Computed values

## LaNb₃O₆ in R32, no. 155
r²SCAN results
calculated band-gap energy: 1.52 eV

## MoN2 in P-6m2
HSE06 results
calculated band-gap energy: 1.25 eV

## Ba₁₂Ho₇AlO₂₄ in P1̄, no. 2
DD-r2SCANH results
remark: 4f levels left out
calculated band-gap energy: 5.85 eV

## Zn₂GaSbN₄ in Pmn2₁, no. 31
HSE06 results
calculated band-gap energy: 1.83 eV